First-principles data

formula  case  theory  remark  result
bare RuAl(110) surface  surface Ru atom (bonded to H, 6 Al and 4 Ru, and to C and B of the adsorbate; 0.1 Å above the adsorbate-free surface's top heavy atom; one of 2 alike) beside intact adsorbed BMe3, 1.00 nm⁻² coverage  r2SCAN+rVV10  -  distance from surface Ru to the bonded B atom of the adsorbate 2.59 Å
α-Ge  substitutional ruthenium (RuGe), using elemental reference phases for the atomic chemical potentials  rev-vdW-DF2 with HSE06 band edges  an unsure finite-size correction; not checked against measurements  formation energy for E<sub>F</sub> in the middle of the band gap 1.24 eV; equilibrium charge state for a mid-gap Fermi level 0.00 e